DFT results

At the r2SCAN meta-GGA level, Co1 Si1 Y1 (P4/nmm) (remark: metallic, and in good metals electrons carry most of the heat) shows a B/G of 1.57, a longitudinal sound velocity of 5.66 km/s, a transverse sound velocity of 3.32 km/s, an average elastic wave velocity vm of 3.68 km/s, a Debye temp. of 422 K and a minimum lattice contribution to the thermal conductivity of 1.0 W/m-K.

At the r2SCAN meta-GGA level, Al6 Co5 Cu1 (Cmmm) shows a plasma energy ħω_p of 4.33 eV, a square root of the mean-square Fermi velocity of 5.32 ×10⁵ m/s, a λ × ρ0 of 15.5 ×10⁻¹⁶ Ω m², a minimum plasma energy ħω_p of 2.90 eV, a maximum plasma energy ħω_p of 5.18 eV and an electrical resistivity times electron mean free path (ρ·λ) for transport along the best axis of 11.0 ×10⁻¹⁶ Ω m².

At the r2SCAN meta-GGA level, Co1 Fe2 Rh1 (P4/mmm) shows a wavelength of the dip in reflectivity of 580 nm and a reflectance at the dip of 52 %.

At the r2SCAN meta-GGA level, Cr1 La1 O1 Se2 (C2/m) shows a total magnetic moment per atom of 0.00 μ_B/atom.